Calculated properties

compound & symmetry & functional & result \\
\hline
HgBeSe2 & P-4m2 & DFT-r2SCAN & average atomic basin volume of mercury from Bader analysis 25.5 Å³; average atomic basin volume of beryllium from Bader analysis 2.6 Å³; average atomic basin volume of selenium from Bader analysis 31.3 Å³ \\
Ag8SiTe6 & Pmn21 & r2SCAN+rVV10 & average atomic basin volume of silver from Bader analysis 21.5 Å³; average atomic basin volume of silicon from Bader analysis 14.6 Å³; average atomic basin volume of tellurium from Bader analysis 32.9 Å³ \\